First-principles data

Q: What does DD-r²SCAN + one-dimensional multiphonon theory with HSE06 coupling give for interstitial Zr in monoclinic ZrO2 (P21/c) (net spin 0 μB at charge +4 and 1 μB at charge +3) (remark: an unsure charge correction; from an extrapolated curve; other routes probably dominate; such values missed their lab check badly, and real capture can be far faster)?
A: The electron-capture cross section of the +4 charge state at 300 K, direct multiphonon process is 1.8e-22 cm².

Task: estimate the HSE06 + one-dimensional multiphonon theory result for Cr on La's site in hexagonal La2O3 (P-3m1) (net spin 0 μB at charge +3 and 1 μB at charge +2) (remark: the host also self-traps holes; such values missed their lab check badly, and real capture can be far faster).
Answer: direct MPE hole capture cross section at 300 K (initial charge +2) 2.1e-18 cm², direct MPE hole capture cross section at 150 K (initial charge +2) 2.5e-19 cm², direct MPE hole capture cross section at 450 K (initial charge +2) 5e-18 cm², C_p (300 K, direct multiphonon capture, defect charge q = +2 before capture) 1.6e-11 cm³/s and thermal activation energy of σ_p near 300 K, hole capture by the defect in charge state +2 0.06 eV

Q: What does HISS + one-dimensional multiphonon theory with HSE06 coupling give for a defect pair of a Zn-on-Ga substitution and a Li-on-Ga substitution in alpha-gallium nitride (total spin moment of 1 μB in the -2 charge state and 0 μB in the -3 charge state) (remark: the pair isn't bound at some charges; from an extrapolated curve; other routes probably dominate; such values missed their lab check badly, and real capture can be far faster)?
A: The direct MPE hole capture cross section at 300 K (initial charge -3) is 1.2e-21 cm².

Q: What does r²SCAN + one-dimensional multiphonon theory with HSE06 coupling give for a Tc-on-Al substitution in wurtzite aluminum nitride (total magnetization (μB): 4 for q = 0, 5 for q = -1, metastable minimum for q = 0) (remark: from an extrapolated curve; other routes probably dominate; such values missed their lab check badly, and real capture can be far faster)?
A: The direct MPE hole capture cross section at 300 K (initial charge -1) is 1.4e-24 cm².

Q: What does DD-r²SCAN + one-dimensional multiphonon theory with HSE06 coupling give for a defect pair of a N vacancy defect and a P-on-Si substitution in beta-silicon nitride (P6_3/m) (N site with 3 Si ligands, mean bond length 1.74 Å, net spin moment 0 μB when the charge is -2 and 1 μB when it is -3) (remark: a lower electronic state was found; it has rearranged away from the named sites; the repulsion is overstated; such values missed their lab check badly, and real capture can be far faster)?
A: The electron-capture cross section of the -2 charge state at 300 K, direct multiphonon process is 4.4e-22 cm².

Task: estimate the DD-r²SCAN + one-dimensional multiphonon theory with HSE06 coupling result for S on C's site in C (Fd-3m) (net spin 0 μB at charge 0 and 1 μB at charge -1) (remark: a lower electronic state was found; from an extrapolated curve; such values missed their lab check badly, and real capture can be far faster).
Answer: electron-capture cross section of the 0 charge state at 300 K, direct multiphonon process 4.9e-15 cm²

Q: What does r²SCAN + one-dimensional multiphonon theory with HSE06 coupling give for a defect pair of a H interstitial defect and a Mg-on-Hf substitution in ordered Hf0.5Zr0.5O2 (Pc) (total magnetization (μB): 1 for q = 0, 0 for q = -1, metastable minimum for q = -1) (remark: one charge is never the lowest (negative U); the host also self-traps holes; from an extrapolated curve; near or past the s-wave limit, so it only shows fast capture; such values missed their lab check badly, and real capture can be far faster)?
A: The direct MPE hole capture cross section at 300 K (initial charge -1) is 1e-14 cm².

Task: estimate the HSE06 + one-dimensional multiphonon theory result for a Cl-on-P substitution in cubic gallium phosphide (total spin moment of 1 μB in the +1 charge state and 0 μB in the 0 charge state) (remark: one charge is never the lowest (negative U); one vibration describes it poorly; from an extrapolated curve; such values missed their lab check badly, and real capture can be far faster).
Answer: direct MPE hole capture cross section at 300 K (initial charge 0) 9.9e-15 cm², direct MPE hole capture cross section at 150 K (initial charge 0) 1.6e-14 cm², direct MPE hole capture cross section at 450 K (initial charge 0) 7e-15 cm², C_p (300 K, direct multiphonon capture, defect charge q = 0 before capture) 1.4e-07 cm³/s and thermal activation energy of σ_p near 300 K, hole capture by the defect in charge state 0 -0.02 eV